Calculated properties

formula  symmetry  system  theory  remark  result
V₃Te (211) surface  Pm3̄n  -  r²SCAN  -  surface formation energy 1.83 J m-2
Ti₂CoNi (110) surface  P4/mmm  -  RPBE  on (110)  RPBE activation energy for CO₂ dissociation from the gas phase 0.00 eV
Sc₂Rh₆P  Fm3̄m  -  PBEsol  -  volume per atom 14.9 Å³ per atom
TaVC2  R-3m  -  r²SCAN  -  volume per atom 10.1 Å³ per atom
SrPt₇(SO₄)₈  P1̄  -  HSE06  -  volume per atom 15.5 Å³ per atom
BiTaO₄  Pnna  -  DD-RSH-CAM with spin-orbit coupling  -  theoretical difference between the lowest direct and fundamental band gaps (E_dir − Eg) in DD-RSH-CAM 0.05 eV
Bi₂SbTe₃  P3̄m1  -  r²SCAN+D4  -  shear modulus of elasticity 19 GPa; Young modulus 46 GPa
ordered SrCd₀.₅Zn₀.₅S₂  I4̄2m  -  r²SCAN  -  splitting between the lowest and next conduction bands at the conduction band minimum 1.24 eV; minimum splitting between the top two valence bands near the VBM 0.00 eV; minimum eigenvalue of the hole effective-mass tensor 1.82 m_e; maximum eigenvalue of the hole effective-mass tensor 1.89 m_e; depth of the highest opposite-spin valence state below the valence band maximum 0.00 eV; energy separation between the highest and second-highest valence bands at the VBM k-point 0.00 eV
MnV₂O₅ (010) surface  Cmcm  on: cation  r²SCAN+U  -  adsorption energy of H₂O at a cation site -1.52 eV; adsorption energy of NH₃ at a cation site -1.64 eV; cation-site adsorption energy of H₂O relative to that of NH₃ 0.12 eV
KZn4Sb3O12  R3  -  HSE06  -  theoretical E_gap 3.70 eV
Sr₃Fe₂O₅ (110) surface  Immm  -  r²SCAN  -  surface formation energy 0.86 J m-2
PrFeCo₄  P6̄m2  -  r²SCAN  4f moments left out  net spin moment 1.51 μB per atom